Calculated properties

the aqueous cleavage of the Si-O bond of Si(OSiH3)F2-OSiH3 (a cluster model of SiO2) by HF2⁻ (1 further explicit water, etchant at 1 mol/L, associative path) was studied in ωB97M-V/SMD//B3LYP-D4 (remark: this method missed its lab check; with so few waters the separated reactants lie too high, so the etchant seems too reactive), where its E<sub>el</sub>(reactant complex) − E<sub>el</sub>(separated reactants) equals -43.6 kJ/mol, its electronic energy ΔE of the first TS (formation of the silicon-fluorine bond) with the isolated reactants as zero equals -46.2 kJ/mol, its electronic energy of the first intermediate (adduct) relative to the separated reactants equals -69.4 kJ/mol, its electronic energy change from the separated reactants to the second transition state, in which a new Si–O bond is formed equals -44.4 kJ/mol, its electronic energy of the second intermediate (adduct) relative to the isolated reactants equals -55.2 kJ/mol and its relative electronic energy of the third saddle point, Si-O bond breaking and 2 H transfers, referenced to the infinitely separated reactants equals -37.0 kJ/mol.
the Si-Si bond scission of the C-doped Si model cluster Si(OH)<sub>3</sub>-SiH<sub>2</sub>CH<sub>3</sub> by HF<sub>2</sub>⁻ in water (3 additional explicit water molecules, 1 M etchant, associative mechanism) was studied in ωB97M-V/SMD//B3LYP-D4 (remark: this method missed its lab check), where its E<sub>el</sub>(reactant complex) − E<sub>el</sub>(separated reactants) equals -55.2 kJ/mol, its electronic energy of the first saddle point (Si–F bond making with H transfer) relative to the separated-reactant asymptote equals -10.4 kJ/mol, its adduct-intermediate electronic energy measured from the reactants at infinite separation equals -40.7 kJ/mol, its relative electronic energy of TS2 (Si-Si breaking and H transfer) vs. separated reactants equals 19.1 kJ/mol and its E<sub>el</sub>(product complex) − E<sub>el</sub>(separated reactants) equals -176.5 kJ/mol.
the cleavage of the Si–O bond by HF in water for the SiF<sub>3</sub>-OSi(OH)<sub>3</sub> cluster model of SiO<sub>2</sub> (2 additional explicit water molecules, 1 M etchant, associative mechanism) was studied in ωB97M-V/SMD//B3LYP-D4 (remark: this method missed its lab check), where its E<sub>el</sub>(reactant complex) − E<sub>el</sub>(separated reactants) equals -40.8 kJ/mol, its electronic energy of the first saddle point (Si–F bond making with H transfer) relative to the separated-reactant asymptote equals -33.3 kJ/mol, its electronic energy of the first intermediate (adduct) relative to the separated reactants equals -65.0 kJ/mol, its ΔE<sub>TS2</sub> vs. isolated reactants, Si-O formation + H transfer equals -26.6 kJ/mol, its electronic energy of the second intermediate (adduct) relative to the isolated reactants equals -64.4 kJ/mol and its electronic energy of TS3 (Si–O bond cleavage and H transfer) relative to separated reactants equals -43.0 kJ/mol.
Within ωB97M-V/SMD//B3LYP-D4, the reaction of aqueous OH⁻ with Si(SiH<sub>3</sub>)<sub>3</sub>-Br (a cluster model of Si after halogen etching) that breaks the Si-Br bond (direct path (no adduct), 1 extra explicit water, 1 M etchant) (remark: this method missed its lab check; with so few waters the separated reactants lie too high, so the etchant seems too reactive) is found to have an E<sub>el</sub>(reactant complex) − E<sub>el</sub>(separated reactants) of -19.1 kJ/mol and an E<sub>el</sub>(product complex) − E<sub>el</sub>(separated reactants) of -165.8 kJ/mol.
Si–O bond cleavage in Si(OSiH<sub>3</sub>)<sub>2</sub>(OH)-OH (a cluster model of SiO<sub>2</sub>) by H<sub>3</sub>PO<sub>4</sub> together with H<sub>3</sub>O⁺ in aqueous solution (3 additional explicit water molecules, 1 M preassociated etchant, associative pathway) was studied in ωB97M-V/SMD//B3LYP-D4 (remark: this method missed its lab check), where its E<sub>el</sub>(reactant complex) − E<sub>el</sub>(separated reactants) equals -51.8 kJ/mol, its electronic energy ΔE of the first TS (formation of the silicon-oxygen bond) with the isolated reactants as zero equals -10.2 kJ/mol, its electronic energy of the first intermediate (adduct) relative to the separated reactants equals -26.9 kJ/mol, its electronic energy of the second intermediate (adduct) relative to the isolated reactants equals -27.3 kJ/mol, its relative electronic energy of TS2 (Si-O scission, separated reactants as zero) equals -24.5 kJ/mol and its E<sub>el</sub>(product complex) − E<sub>el</sub>(separated reactants) equals -56.2 kJ/mol.
Within ωB97M-V/SMD//B3LYP-D4, the aqueous cleavage of the Ge-O bond of Ge(GeH3)2(OH)-OGeH3 (a cluster model of germanium's native oxide) by H2O2 (keeping its O-O bond) (3 additional explicit water molecules, 1 M etchant, associative mechanism) (remark: this method missed its lab check) is found to have an E<sub>el</sub>(reactant complex) − E<sub>el</sub>(separated reactants) of -51.1 kJ/mol, an electronic energy of the first transition state (Ge–O bond formation with 2 hydrogen transfers) with respect to the isolated reactants of 28.9 kJ/mol, an electronic energy of the first intermediate (adduct) relative to the separated reactants of 20.2 kJ/mol, an electronic energy change from the isolated reactants to transition state 2 (hydrogen transfer) of 24.7 kJ/mol, an electronic energy of the second intermediate (adduct) relative to the isolated reactants of 17.1 kJ/mol and a relative electronic energy of the third saddle point, Ge-O bond breaking and 2 H transfers, referenced to the infinitely separated reactants of 38.7 kJ/mol.
Within ωB97M-V/SMD//B3LYP-D4, the reaction of the OH⁻ anion with WO<sub>2</sub>(OH)–OWO<sub>2</sub>OH (model compound for WO<sub>3</sub>) that cleaves the W–O linkage in water (1 extra explicit H2O, 1 M etchant, hydrolysis) (remark: this method missed its lab check; includes the metal's uptake of water; the metal may hold too few waters; with so few waters the separated reactants lie too high, so the etchant seems too reactive; forms with a further bridge, which can be much lower, were left out) is found to have an E<sub>el</sub>(reactant complex) − E<sub>el</sub>(separated reactants) of -205.2 kJ/mol.
the aqueous oxidation of the Ge-H bond of GeH3-H by ClO⁻ (3 further explicit waters, etchant at 1 mol/L, one-step oxidation) was studied in ωB97M-V/SMD//B3LYP-D4 (remark: this method missed its lab check), where its E<sub>el</sub>(reactant complex) − E<sub>el</sub>(separated reactants) equals -15.0 kJ/mol, its electronic energy of the transition state relative to the separated reactants (Ge-O forms, H-O forms, Ge-H breaks and O-Cl breaks) equals 87.7 kJ/mol and its E<sub>el</sub>(product complex) − E<sub>el</sub>(separated reactants) equals -387.4 kJ/mol.